Calculated properties

formula, case, theory, remark, result
gas-phase reaction Zn(iPr-fmd)2 → Zn(iPr-fmd) + iPr-fmd, "iPr-fmd: N,N'-diisopropylformamidinato", a collision-limit estimate on ωB97M(2)//PBE0-D3(BJ), not checked against measurements, upper limit of log10 k∞ (k∞ in s⁻¹) at 200 °C -20.5; upper limit of log10 k∞ (k∞ in s⁻¹) at 300 °C -13.1; upper limit of log10 k∞ (k∞ in s⁻¹) at 400 °C -7.9
gas-phase reaction CoBr3 → CoBr2 + Br, -, a collision-limit estimate on PBE0-D3(BJ), not checked against measurements, upper limit of log10 k∞ (k∞ in s⁻¹) at 200 °C 0.4; upper limit of log10 k∞ (k∞ in s⁻¹) at 300 °C 3.0; upper limit of log10 k∞ (k∞ in s⁻¹) at 400 °C 4.9
gas-phase reaction Cr(CO)5(SMe2) → Cr(CO)4(SMe2) + CO, -, a collision-limit estimate on ωB97M-V//PBE0-D3(BJ), not checked against measurements, upper limit of log10 k∞ (k∞ in s⁻¹) at 200 °C 2.5; upper limit of log10 k∞ (k∞ in s⁻¹) at 300 °C 5.3; upper limit of log10 k∞ (k∞ in s⁻¹) at 400 °C 7.2
the gas-phase reaction Ti(C5Me5)Cl3 → Ti(C5Me5)Cl2 + Cl, -, a collision-limit estimate on ωB97M(2)//PBE0-D3(BJ), not checked against measurements, upper limit of log10 k∞ (k∞ in s⁻¹) at 200 °C -24.8; upper limit of log10 k∞ (k∞ in s⁻¹) at 300 °C -17.4; upper limit of log10 k∞ (k∞ in s⁻¹) at 400 °C -12.3
gas-phase reaction Ni(C5Me5)2 → Ni(C5Me5) + C5Me5, -, a collision-limit estimate on r2SCAN-D4//PBE0-D3(BJ), not checked against measurements; a ground state's spin is unsure, upper limit of log10 k∞ (k∞ in s⁻¹) at 200 °C -18.8; upper limit of log10 k∞ (k∞ in s⁻¹) at 300 °C -11.7; upper limit of log10 k∞ (k∞ in s⁻¹) at 400 °C -6.7
gas-phase reaction SnCl2(OH)2 → SnCl2(OH) + OH, -, a collision-limit estimate on ωB97M(2)//PBE0-D3(BJ), not checked against measurements, upper limit of log10 k∞ (k∞ in s⁻¹) at 200 °C -22.4; upper limit of log10 k∞ (k∞ in s⁻¹) at 300 °C -15.3; upper limit of log10 k∞ (k∞ in s⁻¹) at 400 °C -10.4
gas-phase reaction Ga(triaz)3 → Ga(triaz)2 + triaz, "triaz: 1,3-diisopropyltriazenido", a collision-limit estimate on ωB97M(2)//PBE0-D3(BJ), not checked against measurements, upper limit of log10 k∞ (k∞ in s⁻¹) at 200 °C -18.2; upper limit of log10 k∞ (k∞ in s⁻¹) at 300 °C -11.1; upper limit of log10 k∞ (k∞ in s⁻¹) at 400 °C -6.1
gas-phase reaction AsMe2Cl → AsMe2 + Cl, -, a collision-limit estimate on PBE0-D3(BJ), not checked against measurements, upper limit of log10 k∞ (k∞ in s⁻¹) at 200 °C -20.5; upper limit of log10 k∞ (k∞ in s⁻¹) at 300 °C -14.0; upper limit of log10 k∞ (k∞ in s⁻¹) at 400 °C -9.5
the gas-phase reaction Sn(iPr)Cl3 → SnCl3 + iPr, -, a collision-limit estimate on ωB97M(2)//PBE0-D3(BJ), not checked against measurements, upper limit of log10 k∞ (k∞ in s⁻¹) at 200 °C -10.2; upper limit of log10 k∞ (k∞ in s⁻¹) at 300 °C -4.9; upper limit of log10 k∞ (k∞ in s⁻¹) at 400 °C -1.2
gas-phase reaction ZrCl3(OCH2CF3) → ZrCl3 + OCH2CF3, -, a collision-limit estimate on r2SCAN-D4//PBE0-D3(BJ), not checked against measurements, upper limit of log10 k∞ (k∞ in s⁻¹) at 200 °C -32.3; upper limit of log10 k∞ (k∞ in s⁻¹) at 300 °C -23.3; upper limit of log10 k∞ (k∞ in s⁻¹) at 400 °C -16.9
the gas-phase reaction Si(CF3)(OMe)3 → Si(CF3)(OMe)2 + OMe, -, a collision-limit estimate on ωB97M(2)//PBE0-D3(BJ), not checked against measurements, upper limit of log10 k∞ (k∞ in s⁻¹) at 200 °C -37.1; upper limit of log10 k∞ (k∞ in s⁻¹) at 300 °C -27.2; upper limit of log10 k∞ (k∞ in s⁻¹) at 400 °C -20.2
gas-phase reaction Zn(Me-amd)2 → Zn(Me-amd) + Me-amd, "Me-amd: N,N'-dimethylacetamidinato", a collision-limit estimate on PBE0-D3(BJ), not checked against measurements, upper limit of log10 k∞ (k∞ in s⁻¹) at 200 °C -18.0; upper limit of log10 k∞ (k∞ in s⁻¹) at 300 °C -11.3; upper limit of log10 k∞ (k∞ in s⁻¹) at 400 °C -6.6
gas-phase reaction Ir(thd)(chd) → Ir(chd) + thd, "chd: 1,3-cyclohexadiene, thd: 2,2,6,6-tetramethyl-3,5-heptanedionato", a collision-limit estimate on PBE0-D3(BJ), not checked against measurements, upper limit of log10 k∞ (k∞ in s⁻¹) at 200 °C -33.3; upper limit of log10 k∞ (k∞ in s⁻¹) at 300 °C -23.6; upper limit of log10 k∞ (k∞ in s⁻¹) at 400 °C -16.8
the gas-phase reaction IrCp(C2Me2)(CO) → IrCp(C2Me2) + CO, C2Me2: 2-butyne, a collision-limit estimate on ωB97M-V//PBE0-D3(BJ), not checked against measurements, upper limit of log10 k∞ (k∞ in s⁻¹) at 200 °C 7.8; upper limit of log10 k∞ (k∞ in s⁻¹) at 300 °C 9.5; upper limit of log10 k∞ (k∞ in s⁻¹) at 400 °C 10.8
gas-phase reaction TiCp2(OMe)2 → TiCp2(OMe) + OMe, -, a collision-limit estimate on PBE0-D3(BJ), not checked against measurements, upper limit of log10 k∞ (k∞ in s⁻¹) at 200 °C -8.5; upper limit of log10 k∞ (k∞ in s⁻¹) at 300 °C -3.6; upper limit of log10 k∞ (k∞ in s⁻¹) at 400 °C -0.2
gas-phase reaction ZnMe(OPh) → ZnMe + OPh, -, a collision-limit estimate on PBE0-D3(BJ), not checked against measurements, upper limit of log10 k∞ (k∞ in s⁻¹) at 200 °C -14.7; upper limit of log10 k∞ (k∞ in s⁻¹) at 300 °C -9.0; upper limit of log10 k∞ (k∞ in s⁻¹) at 400 °C -4.9
gas-phase reaction BCl3(PMe3) → BCl3 + PMe3, -, a collision-limit estimate on r2SCAN-D4//PBE0-D3(BJ), not checked against measurements, upper limit of log10 k∞ (k∞ in s⁻¹) at 200 °C 4.5; upper limit of log10 k∞ (k∞ in s⁻¹) at 300 °C 6.9; upper limit of log10 k∞ (k∞ in s⁻¹) at 400 °C 8.6
the gas-phase reaction SbMe2(SH) → SbMe2 + SH, -, a collision-limit estimate on PBE0-D3(BJ), not checked against measurements, upper limit of log10 k∞ (k∞ in s⁻¹) at 200 °C -12.5; upper limit of log10 k∞ (k∞ in s⁻¹) at 300 °C -7.3; upper limit of log10 k∞ (k∞ in s⁻¹) at 400 °C -3.6
gas-phase reaction TiCl2(NH2)2 → TiCl2(NH2) + NH2, -, a collision-limit estimate on CCSD(T)//PBE0-D3(BJ), not checked against measurements, upper limit of log10 k∞ (k∞ in s⁻¹) at 200 °C -19.6; upper limit of log10 k∞ (k∞ in s⁻¹) at 300 °C -13.1; upper limit of log10 k∞ (k∞ in s⁻¹) at 400 °C -8.5
gas-phase reaction MgCp(nPr) → MgCp + nPr, -, a collision-limit estimate on r2SCAN-D4//PBE0-D3(BJ), not checked against measurements, upper limit of log10 k∞ (k∞ in s⁻¹) at 200 °C -5.7; upper limit of log10 k∞ (k∞ in s⁻¹) at 300 °C -1.5; upper limit of log10 k∞ (k∞ in s⁻¹) at 400 °C 1.5
gas-phase reaction SiCl(OH)3 → Si(OH)3 + Cl, -, a collision-limit estimate on PBE0-D3(BJ), not checked against measurements, upper limit of log10 k∞ (k∞ in s⁻¹) at 200 °C -36.2; upper limit of log10 k∞ (k∞ in s⁻¹) at 300 °C -26.9; upper limit of log10 k∞ (k∞ in s⁻¹) at 400 °C -20.3
gas-phase reaction YMe3 → YMe2 + Me, -, a collision-limit estimate on r2SCAN-D4//PBE0-D3(BJ), not checked against measurements, upper limit of log10 k∞ (k∞ in s⁻¹) at 200 °C -10.2; upper limit of log10 k∞ (k∞ in s⁻¹) at 300 °C -5.3; upper limit of log10 k∞ (k∞ in s⁻¹) at 400 °C -1.9
gas-phase reaction CoI(CO)4 → CoI(CO)3 + CO, -, a collision-limit estimate on CCSD(T)//PBE0-D3(BJ), not checked against measurements; a ground state's spin is unsure; a large T1 diagnostic; at the collision or kT/h limit, upper limit of log10 k∞ (k∞ in s⁻¹) at 400 °C 13.1
gas-phase reaction TiCp(OMe)3 → Ti(OMe)3 + Cp, -, a collision-limit estimate on r2SCAN-D4//PBE0-D3(BJ), not checked against measurements, upper limit of log10 k∞ (k∞ in s⁻¹) at 200 °C -11.1; upper limit of log10 k∞ (k∞ in s⁻¹) at 300 °C -5.3; upper limit of log10 k∞ (k∞ in s⁻¹) at 400 °C -1.2
gas-phase reaction GeCl3I → GeCl2I + Cl, -, a collision-limit estimate on ωB97M-V//PBE0-D3(BJ), not checked against measurements, upper limit of log10 k∞ (k∞ in s⁻¹) at 200 °C -21.6; upper limit of log10 k∞ (k∞ in s⁻¹) at 300 °C -14.7; upper limit of log10 k∞ (k∞ in s⁻¹) at 400 °C -9.9
gas-phase reaction Co(CO)2(NO)(SMe2) → Co(CO)2(NO) + Me2S, -, a collision-limit estimate on PBE0-D3(BJ), not checked against measurements, upper limit of log10 k∞ (k∞ in s⁻¹) at 200 °C 6.1; upper limit of log10 k∞ (k∞ in s⁻¹) at 300 °C 8.3; upper limit of log10 k∞ (k∞ in s⁻¹) at 400 °C 9.9
gas-phase reaction Mo(CO)6 → Mo(CO)5 + CO, -, a collision-limit estimate on CCSD(T)//PBE0-D3(BJ), not checked against measurements, upper limit of log10 k∞ (k∞ in s⁻¹) at 200 °C 1.2; upper limit of log10 k∞ (k∞ in s⁻¹) at 300 °C 4.2; upper limit of log10 k∞ (k∞ in s⁻¹) at 400 °C 6.4
gas-phase reaction Te(NHtBu)2 → Te(NHtBu) + NHtBu, -, a collision-limit estimate on r2SCAN-D4//PBE0-D3(BJ), not checked against measurements, upper limit of log10 k∞ (k∞ in s⁻¹) at 200 °C 0.6; upper limit of log10 k∞ (k∞ in s⁻¹) at 300 °C 4.2; upper limit of log10 k∞ (k∞ in s⁻¹) at 400 °C 6.7
gas-phase reaction GeH3Ph → GeH3 + Ph, -, a collision-limit estimate on ωB97M(2)//PBE0-D3(BJ), not checked against measurements, upper limit of log10 k∞ (k∞ in s⁻¹) at 200 °C -23.0; upper limit of log10 k∞ (k∞ in s⁻¹) at 300 °C -15.9; upper limit of log10 k∞ (k∞ in s⁻¹) at 400 °C -10.9
the gas-phase reaction Si(allyl)H3 → SiH3 + allyl, -, a collision-limit estimate on ωB97M-V//PBE0-D3(BJ), not checked against measurements, upper limit of log10 k∞ (k∞ in s⁻¹) at 200 °C -15.7; upper limit of log10 k∞ (k∞ in s⁻¹) at 300 °C -9.8; upper limit of log10 k∞ (k∞ in s⁻¹) at 400 °C -5.7
gas-phase reaction Fe(CO)4(PF3) → Fe(CO)3(PF3) + CO, -, a collision-limit estimate on r2SCAN-D4//PBE0-D3(BJ), not checked against measurements, upper limit of log10 k∞ (k∞ in s⁻¹) at 200 °C -1.5; upper limit of log10 k∞ (k∞ in s⁻¹) at 300 °C 2.1; upper limit of log10 k∞ (k∞ in s⁻¹) at 400 °C 4.6
the gas-phase reaction AsH2Cl → AsH2 + Cl, -, a collision-limit estimate on r2SCAN-D4//PBE0-D3(BJ), not checked against measurements, upper limit of log10 k∞ (k∞ in s⁻¹) at 200 °C -17.5; upper limit of log10 k∞ (k∞ in s⁻¹) at 300 °C -11.6; upper limit of log10 k∞ (k∞ in s⁻¹) at 400 °C -7.5